First-principles data

* InGeTe3(010) surface (No. 11), 6.4 Å thick layer: r²SCAN mean distance to the nearest neighbour 2.727 Å, distance between the film's outermost nuclei 5.317 Å, shortest distance between two atoms 2.681 Å
* CdHgZnS3 (P21), (100) surface, 18.1 Å film: HSE mean distance to the nearest neighbour 2.404 Å, distance between the film's outermost nuclei 16.27 Å, shortest distance between two atoms 2.327 Å
* YbHg2, (11-20) thin film, thickness ~10 Å, Au replacing the outermost Hg atoms: GGA-PBEsol mean distance to the nearest neighbour 2.881 Å, height between the outermost atoms 7.159 Å, distance from a replaced site to the nearest atom of the rest of the film 2.791 Å
* MgAg2GeSe4(100) surface (No. 82), 8.9 Å thick layer: GGA-PBEsol mean distance to the nearest neighbour 2.428 Å, distance between the film's outermost nuclei 9.253 Å, shortest distance between two atoms 2.268 Å
* ordered Mg0.5Hg0.5S(010) surface (No. 8), 4.1 Å thick layer: HSE mean distance to the nearest neighbour 2.395 Å, distance between the film's outermost nuclei 2.561 Å, shortest distance between two atoms 2.363 Å
* Mg2Hf2Pt3(10-11) surface (No. 166), 11.7 Å thick layer: r²SCAN mean distance to the nearest neighbour 2.643 Å, distance between the film's outermost nuclei 10.54 Å, shortest distance between two atoms 2.565 Å
* Mg2Sc2Pt3(11-20) surface (No. 166), 9.1 Å thick layer: r²SCAN mean distance to the nearest neighbour 2.672 Å, distance between the film's outermost nuclei 7.000 Å, shortest distance between two atoms 2.624 Å
* HgGaSbTe(11-20) surface (No. 160), 4.4 Å thick layer: r²SCAN mean distance to the nearest neighbour 2.640 Å, distance between the film's outermost nuclei 2.772 Å, shortest distance between two atoms 2.603 Å
* CoPtNi2(100) surface (No. 119), 5.4 Å thick layer: r²SCAN mean distance to the nearest neighbour 2.518 Å, distance between the film's outermost nuclei 3.623 Å, shortest distance between two atoms 2.498 Å
* SrScCuTe3(110) surface (No. 63), 12.1 Å thick layer: HSE mean distance to the nearest neighbour 2.742 Å, distance between the film's outermost nuclei 11.23 Å, shortest distance between two atoms 2.539 Å
* SrGa6(101) surface (No. 125), 9.5 Å thick layer: GGA-PBEsol mean distance to the nearest neighbour 2.697 Å, distance between the film's outermost nuclei 9.554 Å, shortest distance between two atoms 2.571 Å
* Nb4W3Mo4(110) surface (No. 12), 8.9 Å thick layer: r²SCAN mean distance to the nearest neighbour 2.671 Å, distance between the film's outermost nuclei 8.185 Å, shortest distance between two atoms 2.595 Å
* ZrNb3Al2C2(11-20) surface (No. 156), 7.8 Å thick layer: r²SCAN mean distance to the nearest neighbour 2.284 Å, distance between the film's outermost nuclei 6.625 Å, shortest distance between two atoms 2.044 Å
* AuZn5(10-10) surface (No. 189), 16.5 Å thick layer: r²SCAN mean distance to the nearest neighbour 2.641 Å, distance between the film's outermost nuclei 14.85 Å, shortest distance between two atoms 2.528 Å
* ordered Mg0.25Cd0.75S0.25Te0.75(11-20) surface (No. 160), 8.9 Å thick layer: HSE mean distance to the nearest neighbour 2.668 Å, distance between the film's outermost nuclei 7.512 Å, shortest distance between two atoms 2.475 Å
* Ag4SbSe4(110) surface (No. 12), 7.4 Å thick layer: GGA-PBEsol mean distance to the nearest neighbour 2.546 Å, distance between the film's outermost nuclei 6.816 Å, shortest distance between two atoms 2.472 Å
* Ti2W2C3 (C2/m), (010) surface, 7.6 Å film: r²SCAN mean distance to the nearest neighbour 2.036 Å, distance between the film's outermost nuclei 6.275 Å, shortest distance between two atoms 1.977 Å
* KNaTeBr6(11-20) surface (No. 149), 11.0 Å thick layer: r²SCAN mean distance to the nearest neighbour 2.749 Å, distance between the film's outermost nuclei 11.31 Å, shortest distance between two atoms 2.534 Å
* Cs2AgCl(001) surface (No. 63), 14.6 Å thick layer: r²SCAN mean distance to the nearest neighbour 3.291 Å, distance between the film's outermost nuclei 12.79 Å, shortest distance between two atoms 2.879 Å
* NbCrP(10-10) surface (No. 189), 5.5 Å thick layer: GGA-PBEsol mean distance to the nearest neighbour 2.411 Å, distance between the film's outermost nuclei 4.158 Å, shortest distance between two atoms 2.296 Å
* Ba2Se3(010) surface (No. 36), 8.8 Å thick layer: GGA-PBEsol mean distance to the nearest neighbour 2.893 Å, distance between the film's outermost nuclei 5.502 Å, shortest distance between two atoms 2.748 Å
* ordered Sn0.5Ge0.5Se0.5Te0.5(010) surface (No. 9), 4.2 Å thick layer: GGA-PBEsol mean distance to the nearest neighbour 2.665 Å, distance between the film's outermost nuclei 2.040 Å, shortest distance between two atoms 2.553 Å
* La4Ga2Al(10-11) surface (No. 166), 4.4 Å thick layer: r²SCAN mean distance to the nearest neighbour 2.991 Å, distance between the film's outermost nuclei 3.626 Å, shortest distance between two atoms 2.951 Å
* NiAs-type IrSn(010) surface (No. 194), 10.3 Å thick layer: r²SCAN mean distance to the nearest neighbour 2.648 Å, distance between the film's outermost nuclei 8.579 Å, shortest distance between two atoms 2.615 Å
* RhNi2Zn3 (P4/mmm), (101) surface, 5.5 Å film: r²SCAN mean distance to the nearest neighbour 2.435 Å, distance between the film's outermost nuclei 4.458 Å, shortest distance between two atoms 2.380 Å
* Sc4Ru3Si, (110) thin film, around 9 Å in thickness, indices relative to the ordered structure's axes, outermost Ru exchanged for Os: GGA-PBEsol mean distance to the nearest neighbour 2.683 Å, height between the outermost atoms 7.198 Å, distance from a replaced site to the nearest atom of the rest of the film 2.619 Å
* Sr2Pd2Bi3, (100) thin film, around 11 Å in thickness, indices relative to the ordered structure's axes, outermost Bi exchanged for Sb: GGA-PBEsol mean distance to the nearest neighbour 2.824 Å, height between the outermost atoms 8.165 Å, distance from a replaced site to the nearest atom of the rest of the film 2.615 Å
* SrMgAu5(100) surface (No. 119), 3.6 Å thick layer: r²SCAN mean distance to the nearest neighbour 2.825 Å, distance between the film's outermost nuclei 2.765 Å, shortest distance between two atoms 2.688 Å
* ScHfNi, (001) thin film, around 8 Å in thickness, indices relative to the ordered structure's axes, outermost Sc exchanged for Si: GGA-PBEsol mean distance to the nearest neighbour 2.421 Å, height between the outermost atoms 5.455 Å, distance from a replaced site to the nearest atom of the rest of the film 2.315 Å
* Fe5Co2(10-11) surface (No. 166), 10.1 Å thick layer: GGA-PBEsol mean distance to the nearest neighbour 2.351 Å, distance between the film's outermost nuclei 9.334 Å, shortest distance between two atoms 2.280 Å
* Ag2GeS3(010) surface (No. 9), 12.1 Å thick layer: r²SCAN mean distance to the nearest neighbour 2.294 Å, distance between the film's outermost nuclei 11.12 Å, shortest distance between two atoms 2.150 Å
* Hf2TaSn2Se10 (No. 12), 2D sheet, 2L: r2SCAN+D3(BJ) mean distance to the nearest neighbour 2.632 Å, height between the outermost atoms 9.552 Å, mean spacing of the layers 6.198 Å